formula & symmetry & case & method & remark & result \\
\hline
MgY2Sc & P4mm & neutral Mg-on-Sc antisite, 32-atom cell & HISS & - & near-Fermi-level density of states (DOS, window half-width ≈ 0.4 eV) 0.954 states/eV per atom \\
Zr2NiGeSi & C2/m & - & r²SCAN+rVV10 & - & formation energy from the elements -0.9 eV/atom \\
MgRuO$_{4}$ & No. 30 & neutral ruthenium-on-magnesium antisite (Ru$_\text{Mg}$), simulation box of 24 atoms & DFT-HSE06 & - & near-Fermi-level density of states (DOS, window half-width ≈ 0.4 eV) 0.286 states/eV per atom \\
Ti$_{3}$Nb$_{3}$GeSi$_{2}$ & - & (10$\bar{1}$0) surface slab, ca. 12 Å thick, in the ordered crystal's own setting & DFT-PBEsol & - & near-Fermi-level density of states (DOS, window half-width ≈ 0.2 eV) 0.869 states/eV per atom \\
YTeBr & No. 59 & 2D sheet, 2 layers thick & HSE03 & - & E$_{vac}$ − E$_{VBM}$ 5.9 eV \\
TaAlN$_{2}$ & No. 156 & - & DFT-r2SCAN & - & formation energy from the elements -1.0 eV/atom \\
Cs2Mo3As3 & P-6m2 & Pb substituting for As (site 2 of 2), 1 in 12 & vdW-DF & - & near-Fermi-level density of states (DOS, window half-width ≈ 0.4 eV) 0.551 states/eV per atom \\
YCu$_{2}$O$_{4}$ & No. 15 & - & DFT-r2SCAN & - & near-Fermi-level density of states (DOS, window half-width ≈ 0.4 eV) 0.231 states/eV per atom; spin polarisation near the Fermi level 88.71 %; maximum spin magnetic moment on a single atom 0.350 μ_B \\
Zr$_{5}$AlSb$_{3}$ & No. 193 & aluminum-site silicon (Si$_\text{Al}$), 1 out of 4 & DFT-r2SCAN & - & unit-cell parameter a 8.680 Å; lattice parameter c 5.838 Å; ⟨d⟩ from the doped site to its 8 NNs 2.758 Å; relative change in volume per atom -0.313 % \\
LaRhGe$_{2}$ & No. 63 & neutral lanthanum vacancy defect (Vac$_\text{La}$), 32-site supercell, all Δμ = 0 relative to the elemental phases & r²SCAN+rVV10 & doubtful: it includes the strain energy of another functional's geometry & defect formation energy 5.2 eV \\
MnGa2O4 & C2/m & (110) surface, 8.6 Å film & PBEsol+DMFT & not the ground state & largest screened d-shell local moment in the paramagnetic phase 4.834 μ_B; max. instantaneous d moment 4.851 μ_B \\
VWO4 & I41md & - & r²SCAN-L & doubtful: it includes the strain energy of another functional's geometry & mixing enthalpy with respect to P42/mnm VO$_{2}$ and P42/mnm WO$_{2}$ -41.33 meV atom⁻¹ \\
ordered In$_{0.5}$Ga$_{0.5}$Sb(110) & No. 26 & 15.4 Å thick & DFT (LDA) & - & E$_{vac}$ − E$_{VBM}$ 4.7 eV \\
InAlTe$_{3}$ & No. 9 & - & DFT-PBEsol & doubtful & hole eff. mass (directional harmonic avg.) 0.310 mₑ \\
CaBi2O6 & P-31m & neutral O vacancy, 27-atom cell, from the pure elements & LAK & doubtful: it includes the strain energy of another functional's geometry & defect formation energy 1.8 eV \\
TlPS$_{3}$(110) & No. 71 & 5.1 Å thick & optB88-vdW & - & electron affinity 3.9 eV \\
AgHg$_{2}$InSe$_{2}$S$_{2}$ & No. 42 & - & rVV10 & doubtful: it includes the strain energy of another functional's geometry & formation energy from the elements -0.3 eV/atom \\
V$_{5}$Al$_{2}$(001) & No. 12 & 6.6 Å thick & DFT-PBEsol & - & surface energy γ 2.7 J m-2 \\
ScRuIn & I4mm & (110) surface, 4.7 Å film & r²SCAN+D3(BJ) & - & surface energy γ 1.7 J m-2 \\
LiBaP(11$\bar{2}$0) & No. 187 & 8.7 Å thick & DFT-PBEsol & - & surface energy γ 0.7 J m-2 \\
HfFePtAl & F-43m & - & DFT-PBEsol & - & calculated bandgap 0.0 eV \\
Sc$_{3}$Mo$_{4}$(001) & No. 139 & 12.6 Å thick & DFT-r2SCAN & - & E$_{vac}$ − E$_{F}$ 3.0 eV \\
UCu$_{2}$As$_{2}$(11$\bar{2}$0) & No. 164 & 6.0 Å thick & DFT-PBEsol & - & near-Fermi-level density of states (DOS, window half-width ≈ 0.2 eV) 1.129 states/eV per atom; spin polarisation near the Fermi level 97.35 %; maximum spin magnetic moment on a single atom 2.102 μ_B \\
Pd$_{8}$AuSn$_{6}$ & No. 148 & palladium-site zinc (Zn$_\text{Pd}$) (12-fold site), 1 out of 16 & DFT-HSE06 & - & near-Fermi-level density of states (DOS, window half-width ≈ 0.4 eV) 0.280 states/eV per atom \\
MnIrPtGa & No. 119 & gallium-site aluminum (Al$_\text{Ga}$), 1 out of 8 & DFT-r2SCAN & - & near-Fermi-level density of states (DOS, window half-width ≈ 0.4 eV) 0.235 states/eV per atom; spin polarisation near the Fermi level 1.28 %; total spin moment m$_{s}$ of the cell 0.105 μ_B; maximum spin magnetic moment on a single atom 3.976 μ_B \\
MgLaCuZn & No. 216 & - & vdW-DF & doubtful: it includes the strain energy of another functional's geometry & formation energy from the elements -0.3 eV/atom \\
In2SnSiO6 & P31m & - & DD-r²SCANH & - & median photon energy hν for optical transitions 10.33 eV \\
V$_{2}$Pt$_{9}$Ag & No. 123 & platinum-site gold (Au$_\text{Pt}$) (site 1 of 4), 1 out of 18 & DFT-r2SCAN & doubtful & total spin moment m$_{s}$ of the cell 4.092 μ_B \\
Sc3As2Se & Immm & - & rMS-RPBEl & - & near-Fermi-level density of states (DOS, window half-width ≈ 0.2 eV) 0.298 states/eV per atom \\
MgSeO$_{3}$(100) & No. 62 & 8.8 Å thick & DFT-HSE06 & - & electron affinity 2.7 eV \\
IrRhPd & P-3m1 & (0001) surface, 13.3 Å film & r²SCAN+SOC & - & near-Fermi-level density of states (DOS, window half-width ≈ 0.2 eV) 1.259 states/eV per atom \\
BaGaAl & No. 187 & - & MACE-MPA-0 (machine-learned potential) & - & G$_{VRH}$ 22.40 GPa; Young's modulus E in the Hill approximation 55.33 GPa; C11 67.44 GPa; C12 20.18 GPa; C13 19.01 GPa; C33 61.97 GPa \\